Simulation summary

Ga2TeS (space group P63mc), +1.6% biaxial strain in the (0001) plane by DFT (LDA) → energy relative to the unstrained cell 3.951 meV/atom, mean in-plane stress, positive in tension 1.599 GPa
In5GaAsPSb4 (space group Cm, monoclinic), uniaxial [100] strain of +1%, laterally clamped by DFT (LDA) → energy relative to the unstrained cell 0.735 meV/atom, uniaxial stress, positive in tension 0.780 GPa
ZrNi5 (space group Cmmm, orthorhombic), uniaxial [010] strain of +1.6%, laterally clamped by EAM (force field) → energy relative to the unstrained cell 1.802 meV/atom, uniaxial stress, positive in tension 2.952 GPa
Rh2O3(II)-type indium oxide, uniaxially strained by -1.5% along [010] by DFT (r2SCAN) → energy relative to the unstrained cell 1.849 meV/atom, uniaxial stress, positive in tension -3.165 GPa
TiSiC2 (space group R3m), +0.5% uniaxial strain along [0001] by DFT-PBEsol → energy relative to the unstrained cell 0.262 meV/atom, uniaxial stress, positive in tension 1.636 GPa
ditungsten boride (space group I4/mcm, tetragonal), uniaxially strained by +4.5% along [100] by PET-OMAD-S (machine-learned potential) → energy relative to the unstrained cell 28.31 meV/atom, uniaxial stress, positive in tension 16.30 GPa
Cu2GeS2Se (space group Imm2, orthorhombic), (001) plane strained biaxially by -0.5% by HISS → energy relative to the unstrained cell 0.303 meV/atom, mean in-plane stress, positive in tension -0.500 GPa
chalcopyrite MgSiP2 (space group I-42d), +2.25% shear strain between [100] and [001] by MACE-MPA-0 (machine-learned potential) → energy relative to the unstrained cell 1.529 meV/atom, shear stress 1.030 GPa
B3N2P (space group I-4m2, tetragonal), (110) plane strained biaxially by +1.5% by GFN1-xTB (tight binding) → energy relative to the unstrained cell 6.175 meV/atom, mean in-plane stress, positive in tension 8.295 GPa
B2NP (space group P-4m2, tetragonal), (001) plane strained biaxially by -2% by GFN1-xTB (tight binding) → energy relative to the unstrained cell 11.17 meV/atom, mean in-plane stress, positive in tension -10.42 GPa
AlSiS (space group R-3m), +0.75% biaxial strain in the (0001) plane by r2SCAN+D3(BJ) → energy relative to the unstrained cell 1.198 meV/atom, mean in-plane stress, positive in tension 1.219 GPa
Li3AgCl4 (space group R3m, rhombohedral), (0001) plane strained biaxially by +2% by DFT (r2SCAN) → energy relative to the unstrained cell 1.933 meV/atom, mean in-plane stress, positive in tension 0.694 GPa